Compound; System; Method; Remark; Result
Ta impurity at the (21-31) twin boundary of hcp Ru; one impurity atom per 0.93 nm²; DFT (r2SCAN); "only its sign was checked against measurements; the host has moments that may be an artifact"; "free-surface minus interface segregation energy per solute atom (Rice-Wang, negative = embrittling), with the most stable site on either fracture surface 0.04 eV; work of separation with solute minus that without, per area (solute at the most stable site of either fracture surface) 0.01 J/m2"
P21/c monoclinic phase of ZrO2 with Ga dopants on 6.25% of cation sites and V co-dopants on 6.25%; fully relaxed, single Zr28Ga2V2O64 SQS; r2SCAN+rVV10; -; "Born effective charge Z* of Ga (average) 3.54 e; Born effective charge Z* of Zr (average) 5.34 e; Born effective charge Z* of V (average) 5.60 e; Born effective charge Z* of O (average) -2.62 e"
amorphous HfO2 with 6.7×10¹⁴ OH/cm²; "reaction O-H* + HfCp(NMe2)3 → O-Hf(C5H5)(NMe2)2* + HNMe2 (HfCp(NMe2)3 = (cyclopentadienyl)tris(dimethylamido)hafnium) at a full inhibitor layer of methanethiol (bound by MeSH + OH* → CH3S* + H2O; 3.3 per nm²), less one molecule per cell,, A = 1.19 nm², P = 10 Pa"; transition-state theory on HSE06-D3(BJ)//r2SCAN+rVV10; "not checked against measurements; a spectator ligand has slipped on or left its metal; one patch of a glass that a learned potential made; with estimated vibrations"; base-10 logarithm of the reverse rate coefficient in s⁻¹ at 250 °C 10.4
disordered RuO2 adlayer on Ru(0001) with surface OH coverage of 3.8 per nm² (model of native RuOx on Ru); TiCl4 adsorbed, A = 1.57 nm², P = 10 Pa; transition-state theory on rev-vdW-DF2//r2SCAN+rVV10; "not checked against measurements; a structure isn't fully relaxed; its electronic state is in doubt; one patch of a glass that a learned potential made; the reference surface relaxed to a lower form"; log10 of the equilibrium fractional coverage by the intact molecule at 250 °C, ignoring reactions 0.0
reaction of [Pb(NH2OH)(H2O)5]²⁺ with NH2OH in water to give [Pb(NH2OH)2(H2O)4]²⁺ and H2O; ligand, in any protonation state: hydroxylamine; ωB97M-V/SMD//B3LYP-D4 with 12 explicit outer waters; "this method missed its lab check; the method's mean absolute error on like measurements is 1.8 log units"; "log K for binding at 25 °C 0.6; standard reaction Gibbs energy at 25 °C -3.6 kJ mol⁻¹"
t-phase HfO2 (P42/nmc) with 12.5% Lu (cation-site basis) and 3.12% compensating O vacancies (O-site basis); fully relaxed, single Hf28Lu4O62 SQS; hybrid DFT (HSE06); "not checked against measurements; the tetragonal cell is distorted, and is tetragonal only on average"; mean optical dielectric constant 4.33
(111)-oriented bixbyite Sc2O3 with a clean surface; reaction Sc* + Al(CH3)3(g) → [1 Al in Sc's place]* + Sc(CH3)3(g) at a top Sc atom (originally bonded to 5 O), 1.67 nm² supercell; HSE06-D3(BJ)//r2SCAN+rVV10; not checked against measurements; reaction energy of the conversion 3.17 eV
aqueous cleavage of the Si-O bond of Si(OH)2-O in the ring Si(OH)2O(Si(OH)2O) (a cluster model of strained SiO2) by F⁻; 3 additional explicit water molecules, 1 M etchant, associative mechanism; PBE0-D3(BJ)/SMD//B3LYP-D4; this method missed its lab check; "Δ‡G at 25 °C (greatest increase from the reactants or any preceding local minimum) 29.5 kJ mol⁻¹; log10(k_Eyring/s⁻¹) per bond at 25 °C with 1 mol/L etchant 7.6"